compound, functional, remark, result
PdP2O6(010) [Pmna] on top of PbF4(001) [I4/mmm], r2SCAN+rVV10, -, minimum distance across the interface d_min 2.03 Å
"Ti5Si3 on Si(110), with segregated Be", r²SCAN, -, interfacial energy σ 0.74 J m⁻²
Sb2Se3(100) [Pnma] on top of AlInP2(100) [P-4m2] [zincblende (110)], r2SCAN+rVV10, -, interface separation energy 0.46 J m⁻²; minimum distance across the interface d_min 2.52 Å; interfacial dipole -0.74 eV
LaOS(201) [Cmce] on top of MgF2(100) [P4_2/mnm], r2SCAN+rVV10, -, interface separation energy 0.84 J m⁻²; minimum distance across the interface d_min 1.94 Å; interfacial dipole -1.65 eV
Ag(111) on Pt2Si(100) (ThH2 structure), r2SCAN+rVV10, -, work of interfacial separation per unit area 2.35 J m⁻²; work of adhesion Wad (at most 2γ_metal) 2.35 J m⁻²; contact angle θ 26 deg; interface spacing 2.31 Å
K(110)/MgF2(100), r2SCAN+rVV10, this method failed its lab check, work of interfacial separation per unit area 0.34 J m⁻²; work of adhesion Wad (at most 2γ_metal) 0.26 J m⁻²; contact angle θ 0 deg
amorphous SiTiO4 in contact with 3C-SiC, r2SCAN with hybrid band edges, a learned potential made the glass; this method failed its lab check, conduction-band offset ΔEc (barrier for electrons) 1.891 eV; valence-band offset ΔEv (barrier for holes) 2.466 eV
GeSe on PtSe2, HSE06 with r2SCAN's spin-orbit shift, -, calculated band gap of PtSe2 1.741 eV; calculated band gap of GeSe 1.819 eV
Zr2Ga on 6H-SiC(000-1), r2SCAN with HSE06 band edges, this method failed its lab check, Schottky barrier Φn 0.93 eV; Schottky barrier Φp 1.98 eV
"largely disordered AlPd on amorphous HfO2, with 7 interfacial O atoms per nm²", r²SCAN, a learned potential made the glass; this method failed its lab check, effective work function 4.165 eV
In2AsP(001) covered by ZrTe3, r²SCAN, -, interfacial energy σ 0.31 J m⁻²
PtO2(110) [Pnnm] on top of HgCdTe2(001) [P-4m2] [zincblende (100)], r2SCAN+rVV10 with HSE06 band edges, -, hole barrier from PtO2 into HgCdTe2 -0.65 eV; electron barrier from HgCdTe2 into PtO2 1.03 eV
Nb(110)/NbO(110), r2SCAN+rVV10, -, work of interfacial separation per unit area 3.72 J m⁻²; work of adhesion Wad (at most 2γ_metal) 3.72 J m⁻²; contact angle θ 60 deg; interface spacing 1.58 Å
I4/mmm Sr2TiO4(001) on Pa-3 PtP2(100), r2SCAN+rVV10, -, interface separation energy 1.20 J m⁻²; minimum distance across the interface d_min 1.63 Å; interfacial dipole -4.22 eV
Hg0.3125Cd0.6875S/Hg0.6875Cd0.3125S on InP(001), HSE06 + spin-orbit coupling, -, electron barrier from Hg0.3125Cd0.6875S into Hg0.6875Cd0.3125S -0.408 eV; hole barrier from Hg0.3125Cd0.6875S into Hg0.6875Cd0.3125S -0.254 eV; calculated band gap of Hg0.3125Cd0.6875S 1.474 eV; calculated band gap of Hg0.6875Cd0.3125S 0.813 eV
"amorphous SiO2/largely crystalline HfO2 with an oxide layer of 50% Nd and 50% Sc, at 3.6×10¹⁴ cations/cm²", r²SCAN, a learned potential made the glass; this method failed its lab check, threshold voltage shift -0.239 V; thickness gain 1.202 Å; energy per cation relative to the crystalline oxide -0.201 eV